Simulation summary

r2SCAN run on SrCa2LaIr [P2/m], Rh substituting for Ir, 1 in 6 finished: density of states within about 0.4 eV of the Fermi level = 0.713 states/eV per atom
r²SCAN+D3(BJ)+SOC run on ordered Mg0.75Zn0.25La [P4/mmm], neutral V_La defect (8-fold site), calculated in a cell of 32 atoms finished: density of states within about 0.4 eV of the Fermi level = 1.026 states/eV per atom
HISS run on AlMo2 [P-3m1] finished: density of states within about 0.4 eV of the Fermi level = 0.369 states/eV per atom
HSE06 run on ordered CdAs1.75P0.25 [P1] finished: energy of mixing from CdP2 and CdAs2 in the Pna21 structure = 8.418 meV/atom
PBEsol run on Sc4PdNi2Cu [R-3m] finished: density of states within about 0.4 eV of the Fermi level = 0.712 states/eV per atom
PBEsol run on Sn2InMg9 [P4/mmm], Pb_In defect, on 1 of 4 sublattice sites finished: density of states within about 0.4 eV of the Fermi level = 0.392 states/eV per atom
PBEsol run on CrK2OF5 [Cmcm], S_F defect (site 2 of 3), S doping level: 5% finished: net spin moment of the cell = 5 μB, largest spin moment on one atom = 2.004 μB
optB88-vdW run on Hf5AlSn2 [C2/c], neutral Hf vacancy (6-fold site), 32-atom cell finished: density of states within about 0.4 eV of the Fermi level = 0.930 states/eV per atom
r²SCAN+SOC run on NbCu2 [P6/mmm], (11-20) surface, 10.6 Å film finished: density of states within about 0.2 eV of the Fermi level = 0.735 states/eV per atom
r2SCAN run on Cr2Y2C3 [C2/m] finished: volume = 13.4 Å³/atom
HSE06 run on TiMo3N4 [P63/mmc] finished: energy of formation = -0.69 eV/atom
PBEsol run on Cs2SiH6(11-20) slab [P-3m1], 8.6 Å slab finished: electron affinity = 2.08 eV
r²SCAN+D3(BJ) run on Ba5Al6 [P-6m2] finished: density of states within about 0.4 eV of the Fermi level = 0.635 states/eV per atom
PBEsol run on YWB4 [Pbam] finished: calculated gap between filled and empty levels = 0.128 eV
r2SCAN run on Ni4Sc3Y(10-10) slab [R-3m], 5.1 Å slab finished: mean distance to the nearest neighbour = 2.500 Å, distance between the film's outermost nuclei = 4.604 Å, shortest distance between two atoms = 2.351 Å
PBEsol run on Pt2NiZr5 [P-4m2] (remark: doubtful: the cell and its end members may not have kept one structure) finished: energy of mixing from Zr5Pt3 and Zr5Ni3 in the P-4m2 structure = -14.75 meV/atom
LDA run on NiTa [P6_3/mmc], Ag_Ni defect, on 1 of 18 sublattice sites (remark: doubtful: it includes the strain energy of another functional's geometry) finished: substitution energy = 1.65 eV
PBEsol run on KGdTe2 [R-3m], (11-20) surface, 8.9 Å film finished: net moment = 1.75 μB/atom
BLYP run on HfPdCu [I4mm], (110) surface, 11.9 Å film (remark: doubtful: it includes the strain energy of another functional's geometry) finished: surface energy = 1.30 J/m2
HSE06 run on Pt3RuLa2As4 [P-4m2], neutral V_Pt defect (5-fold site), vs. pure elements, 30 atoms/cell (remark: doubtful: it includes the strain energy of another functional's geometry) finished: defect formation energy = 1.91 eV
PBEsol run on TlGdSe2(11-20) slab [R-3m], 6.2 Å slab finished: surface energy = 0.71 J/m2
r²SCAN+SOC run on Zn6Rh3TaHf2 [Cmm2] finished: volume = 15.4 Å³/atom
HISS run on ordered Sr0.2Ca0.8O(010) slab [C2/m], 5.1 Å slab (remark: doubtful: it includes the strain energy of another functional's geometry) finished: surface energy = 1.75 J/m2
SevenNet-0 (machine-learned potential) run on CoLaSr(001) slab [Cmcm], 3.9 Å slab finished: surface energy = 0.41 J/m2